Formula & Space group & System & Method & Remark & Result \\
\hline
Rh$_{4}$CuZnGa$_{2}$ & P4/mmm & - & OFR2 & doubtful: the average over energy may be far from the value at the Fermi level itself, and can even change the other way & DOS within ~0.4 eV of E$_{F}$ 0.638 states/eV per atom \\
Sc2IrCo & Fm-3m & - & WC & - & DOS within ~0.4 eV of E$_{F}$ 0.414 states/eV per atom; spin polarisation in the vicinity of the Fermi level 14.45 %; largest on-site spin moment 0.575 μB \\
Mg5PdZn2 & Fmmm & - & r2SCAN+SOC & - & DOS within ~0.4 eV of E$_{F}$ 0.292 states/eV per atom \\
Ti4Co3 & R-3 & - & r²SCAN & - & DOS within ~0.4 eV of E$_{F}$ 0.793 states/eV per atom; spin polarisation in the vicinity of the Fermi level 36.66 %; largest on-site spin moment 1.329 μB \\
Y$_{3}$Ru$_{3}$Ga$_{8}$ & C2/m & Sc-for-Y substitution (Sc$_{\mathrm{Y}}$) (16-fold site), substituted fraction x = 1/6 & HISS & - & DOS within ~0.4 eV of E$_{F}$ 0.357 states/eV per atom \\
ordered Hf$_{0.5}$Zr$_{0.5}$S$_{1.75}$Te$_{0.25}$ & Pm & Se-for-S substitution (Se$_{\mathrm{S}}$) (site 3 of 7), substituted fraction x = 1/14 & rVV10 & - & DOS within ~0.4 eV of E$_{F}$ 0.174 states/eV per atom \\
YPtAs & P6$_{3}$/mmc & - & WC & - & DOS within ~0.4 eV of E$_{F}$ 0.267 states/eV per atom \\
double perovskite Ca$_{3}$ReO$_{6}$ & - & Nb-for-Re substitution (Nb$_{\mathrm{Re}}$), substituted fraction x = 1/4 & r2SCAN+D3(BJ) & - & DOS within ~0.4 eV of E$_{F}$ 0.243 states/eV per atom; spin polarisation in the vicinity of the Fermi level 72.36 %; total magnetization of the cell 2 μB; largest on-site spin moment 0.395 μB \\